We ran PET-OMat-S (machine-learned potential) on KNbO2 (R3m) (remark: without LO-TO splitting) and found that its top optical phonon is 582 cm-1.
When KRhF6 (R-3) is calculated with r²SCAN+D3(BJ)-ATM, the density of states within about 0.2 eV of the Fermi level is 0.704 states/eV per atom, the spin polarisation near the Fermi level is -100 % and the largest spin moment on one atom is 1.105 μB.
We ran MACE-MPA-0 (machine-learned potential) on CdZnO2 (P63/mmc) (remark: without LO-TO splitting) and found that its top optical phonon is 748 cm-1.
We ran r²SCAN on Mg4MnSe2Te3 (Imm2) (remark: not the ground state; without LO-TO splitting) and found that its top optical phonon is 303 cm-1.
When LiCd2GaTe4 (I-42m) is calculated with optB88-vdW, the volume is 33.1 Å³/atom.
We ran HSE on LiClF2 (P63/mmc) and found that its density is 2.464 g/cm³, its mean distance to the nearest neighbour is 1.935 Å, its lattice constant a is 3.337 Å, its lattice constant c is 11.24 Å and its mean distance from the Li site to its 6 nearest neighbours is 2.145 Å.
When VWCN (Pmn21) is calculated with r²SCAN, the density is 11.35 g/cm³, the mean distance to the nearest neighbour is 2.128 Å, the lattice constant a is 2.838 Å, the lattice constant b is 5.499 Å, the lattice constant c is 4.887 Å and the mean distance from the V site to its 6 nearest neighbours is 2.135 Å.
We ran r²SCAN on Sc3As2S (Immm) and found that its lowest optical phonon at the zone centre (negative if imaginary) is 122.3 cm⁻¹.
When NbRuIrCo (Pmmm) (at 1.5 GPa) is calculated with HISS, the lowest optical phonon at the zone centre (negative if imaginary) is 162.8 cm⁻¹.
We ran r²SCAN+rVV10 on YMnIr2Al (I-4m2) (remark: not the ground state) and found that its energy of formation is -0.73 eV/atom.
We ran PET-MAD-S 1.6 (machine-learned potential) on AlBP2 (P-4m2) and found that its volume is 15.8 Å³/atom.
We ran GGA-PBEsol on Fr2CuAgS4 (Amm2) and found that its hole mass (harmonic mean over directions) is 1.805 m_e, its shear modulus (Hill average) is 4.22 GPa, its Young's modulus (Hill average) is 11.67 GPa, its highest zone-centre vibration of the computed cell is 392.6 cm⁻¹, its Poisson's ratio (Hill average) is 0.384 and its longitudinal speed of sound in a polycrystal is 2.300 km/s.